First-principles data

We ran r2SCAN+rVV10 on a surface Ti atom (bonded to 7 O; 1.4 Å below the adsorbate-free surface's top heavy atom) beside reacted F2 (split into 2 × F (on Ti)) on bare anatase TiO2(101) (coverage 0.86 per nm²) (remark: other products may be lower) and found that its distance from Ti to its nearest bonded O neighbour is 1.84 Å and its longest Ti–O bond length is 2.27 Å.